an isolated pair of neutral Ne and I atoms (lowest electronic state found, relative to the separate atoms) was studied in scalar-relativistic r²SCAN (remark: not checked against measurements), where its interaction energy (1.1 Å apart) equals 57.74 eV, its interaction energy (1.2 Å apart) equals 37.43 eV, its interaction energy (1.3 Å apart) equals 24.93 eV, its interaction energy (1.4 Å apart) equals 17.04 eV, its interaction energy (1.5 Å apart) equals 11.90 eV and its interaction energy (1.6 Å apart) equals 8.415 eV. Within r2SCAN, an O atom (bonded to 3 In and 1 Ga at 1.88 to 2.56 Å) in a-InGaO (In:Ga = 1:1) (no defects, quench #1) (remark: such values missed their lab check; a learned potential made the glass) is found to have a quadrupole coupling C_Q of ¹⁷O of 4.01 MHz and a field-gradient asymmetry η of 0.35. a 6-atom Zn cluster on bare TiN(111), ending in Ti (lowest form found, unreacted with the surface) was studied in r²SCAN+rVV10 (remark: this method missed its lab check; a larger cell may hold a lower, longer shape; the slab's magnetism may be an artefact), where its binding energy per atom against isolated adatoms (positive if bound) equals 0.27 eV, its energy to detach one atom as an isolated adatom equals 0.47 eV, its energy per atom relative to the bulk metal equals -0.49 eV, its binding energy per atom against free atoms (positive if bound) equals 2.18 eV, its energy to split into adsorbed clusters of 4 and 2 atoms equals 0.70 eV and its energy to split into adsorbed clusters of 3 and 3 atoms equals 0.84 eV. Within HSE06, the C_N defect in β-silicon nitride (2c site, 3-fold coordinated by silicon, average site–Si distance 1.73 Å) is found to have a distance from the C atom to its nearest neighbour, Si (charge 0) of 1.81 Å and a displacement of the C atom from the lattice site (charge 0) of 0.00 Å.